r²SCAN+rVV10 run on a free-standing (100) film of 8 cation layers cut from tetragonal (P42/nmc) ZrO2, indexed on a 3.6 × 3.6 × 5.2 Å cell, with 3 HCl taken up on each face per 37 Å² cell (remark: not checked against measurements) finished: mean bond distance for surface chlorine with 1 nearest-neighbour cation = 2.48 Å, mean QTAIM charge of surface chlorine bonded to 1 cation = -0.66 e, average surface M–Cl_3c bond length = 2.79 Å, average Bader charge of surface Cl_3c = -0.71 e, average surface M–O_3c bond length = 2.10 Å, average Bader charge of surface O_3c = -1.31 e
r²SCAN+rVV10 run on free-standing (011) slab of polar orthorhombic (Pca21) Hf0.5Zr0.5O2 with 8 cation layers, polar c axis, layer-by-layer Hf/Zr ordering, 3 adsorbed HCl per face per 37 Å² surface unit cell (remark: not checked against measurements; it may have no barrier to the lower form; only metastable) finished: mean bond length of Cl bound to 1 cation (at the polarization's negative face) = 2.43 Å, mean Bader charge of Cl bound to 1 cation (at the polarization's negative face) = -0.61 e, average metal–oxygen bond distance for O bonded to 3 cations at the negatively poled surface = 2.02 Å, Bader charge averaged over O atoms bound to 3 cations on the face with negative polarization charge = -1.26 e, mean metal–OH distance for OH bonded to 2 metal atoms at the negative polar face = 2.11 Å, ⟨q_Bader⟩ for OH coordinated by 2 cations on the negative polar face = -0.68 e
r²SCAN+rVV10 run on unsupported 8-cation-layer HfO2 (011) slab cleaved from the monoclinic P21/c phase, 1 O per face in a 37 Å² surface unit cell, each replaced with 2 Cl (remark: not checked against measurements) finished: mean bond distance for surface chlorine with 1 nearest-neighbour cation = 2.34 Å, mean QTAIM charge of surface chlorine bonded to 1 cation = -0.63 e, average surface M–Cl_2c bond length = 2.68 Å, average Bader charge of surface Cl_2c = -0.66 e, average surface M–O_3c bond length = 2.09 Å, average Bader charge of surface O_3c = -1.30 e
r²SCAN+rVV10 run on a free-standing (001) film of 6 cation layers cut from brookite (Pbca) TiO2, indexed on a 9.2 × 5.4 × 5.1 Å cell, with 2 HCl taken up on each face per 50 Å² cell (remark: not checked against measurements) finished: mean bond distance for surface chlorine with 1 nearest-neighbour cation = 2.30 Å, mean QTAIM charge of surface chlorine bonded to 1 cation = -0.61 e, average surface M–O_2c bond length = 1.82 Å, average Bader charge of surface O_2c = -1.06 e, average surface M–O_3c bond length = 1.97 Å, average Bader charge of surface O_3c = -1.17 e